formula & symmetry & case & theory & remark & result \\
\hline
TiO2 & P4_2/mnm & rutile-type, pulled along [100] with all other stress components at zero & r²SCAN & not checked against measurements; approximate; only a few wavevectors were tested & Cauchy stress at the first lattice instability (soft-phonon type) 2.90 GPa; tensile engineering strain at first instability 1.86 % \\
Mo5Si3 & I4/mcm & W5Si3-type phase, stretched in the [001] direction under uniaxial stress conditions & r²SCAN & not checked against measurements; approximate; only a few wavevectors were tested & Cauchy stress at the first lattice instability (soft-phonon type) 22.3 GPa; tensile engineering strain at first instability 9.8 % \\
FeAl & Pm-3m & (110)[001] shear loading, all other σij = 0 & r²SCAN & not checked against measurements; a lower, probably false magnetic state was set aside; run without spin, though a magnetic state lies lower at the highest stress; approximate; only a few wavevectors were tested & Cauchy stress at the first lattice instability (soft-phonon type) 19.5 GPa; shear strain (engineering) at the first loss of stability 14.3 % \\
Ru & Fm-3m & under [111] uniaxial compressive stress & r²SCAN & not checked against measurements; approximate; only a few wavevectors were tested & Cauchy stress at the first lattice instability (soft-phonon type) 37.5 GPa; critical engineering compressive strain εc for the first lattice instability 5.2 % \\
HfS2 & P-3m1 & 1T, tension along [10-10], other stresses relaxed & r2SCAN+rVV10 & not checked against measurements; approximate; only a few wavevectors were tested & Cauchy stress at the first lattice instability (soft-phonon type) 14.4 GPa; tensile engineering strain at first instability 12.9 % \\
Ni3Si & Pm-3m & L12 structure, in shear on (111) along [11-2], other stresses relaxed & r²SCAN & not checked against measurements; approximate; only a few wavevectors were tested & Cauchy stress at the first lattice instability (soft-phonon type) 4.98 GPa; shear strain (engineering) at the first loss of stability 5.7 % \\